Calculated properties

1. tetragonal Ag2Cu3 (P4_2/m), neutral Ag_Cu (next to 6 Ag and 6 Cu), 30-atom cell, Ag-rich: MACE-MPA-0 (machine-learned potential) ΔE_f 0.23 eV
2. LaIr2Al3 (P6/mmm), neutral Al-on-Ir antisite, 36-atom cell, from the pure elements: vdW-DF (remark: doubtful: it includes the strain energy of another functional's geometry) ΔE_f 1.55 eV
3. rhombohedral Pd2AuSn4 (R-3m), neutral Sn_Au, 28-atom cell, from the pure elements: DFT-PBEsol ΔE_f 0.52 eV
4. monoclinic In2GaP3 (Cm), neutral V_P (site 1 of 6), 36-atom cell, from the pure elements: r2SCAN+SOC (remark: doubtful: it includes the strain energy of another functional's geometry) ΔE_f 3.15 eV
5. SrGe2 (R-3m), neutral Ge vacancy (site 2 of 2), 24-atom cell, Ge-rich: SG4 (remark: doubtful) ΔE_f 0.91 eV
6. monoclinic Pd5Au2Zn2 (C2/m), neutral V_Pd (next to 3 Au, 6 Pd and 3 Zn), 36-atom cell, from the pure elements: hybrid DFT (HSE06) (remark: doubtful: it includes the strain energy of another functional's geometry) ΔE_f 1.41 eV
7. tetragonal Rh4PtGa5 (P4/mmm), neutral C_i, 40-atom cell, from the pure elements: r2SCAN+SOC (remark: doubtful: it includes the strain energy of another functional's geometry) ΔE_f 3.06 eV
8. tetragonal Ba2SrInO (P4/mmm), neutral V_Ba, 40-atom cell, from the pure elements: hybrid DFT (HSE06) (remark: doubtful: it includes the strain energy of another functional's geometry) ΔE_f 1.50 eV
9. tetragonal MgZn4Se5 (I-4), neutral V_Se (next to 4 Zn), 30-atom cell, from the pure elements: DFT (LDA) (remark: doubtful: it includes the strain energy of another functional's geometry) ΔE_f 4.00 eV
10. orthorhombic Ga8AsSb7 (Amm2), neutral V_Ga (site 2 of 5), 32-atom cell, from the pure elements: PBEsol+D3(BJ) (remark: doubtful: it includes the strain energy of another functional's geometry) ΔE_f 2.09 eV
11. monoclinic Pb4Sn3S6Se (Cm), neutral V_Pb (site 1 of 4), 42-atom cell, from the pure elements: rev-vdW-DF2 (remark: doubtful: it includes the strain energy of another functional's geometry) ΔE_f 1.57 eV
12. tetragonal Ir3PtAl4 (P4/mmm), neutral Al_Pt, 32-atom cell, from the pure elements: DFT (r2SCAN) ΔE_f 2.23 eV